Within transition-state theory on r2SCAN+rVV10, the reaction GeH3C4H9(g) → GeH2C4H9* + H* (dissociative adsorption) at neighbouring atoms of two dimers in one row (bare Ge and bare Ge) on clean Ge(001)-(2×1) (slab model with a 2.56 nm² lateral cell) (remark: this method missed its lab check on barriers; a state with two lone dangling bonds may have a lower, spin-polarized form) is found to have a log10(k/s⁻¹) from the adsorbed state at 300 °C of 7.5, a log10(k/s⁻¹) from the adsorbed state at 400 °C of 8.2 and a log10(k/s⁻¹) from the adsorbed state at 500 °C of 8.7.